L12 MnPd3 (#221) by HSE06 -> density of states within about 0.2 eV of the Fermi energy 0.546 states/eV per atom, spin polarization ratio near the Fermi energy -60.41 %, maximum spin magnetic moment on a single atom 4.469 μ_B; vs lab value: MnPd3 (long-period Cu3Au-type superlattice, I4/mmm): ordered moment 4.1 μB (powder, for Mn, neutron diffraction)
Cu2CdPbSTe3 (#8) by LDA -> density of states within about 0.2 eV of the Fermi energy 0.272 states/eV per atom
InSnSb (#186), ε_[0001] = -1.2%, uniaxial by mBEEF (remark: doubtful) -> density of states within about 0.2 eV of the Fermi energy 0.398 states/eV per atom
In3SeS (#10) by LDA -> density of states within about 0.2 eV of the Fermi energy 0.282 states/eV per atom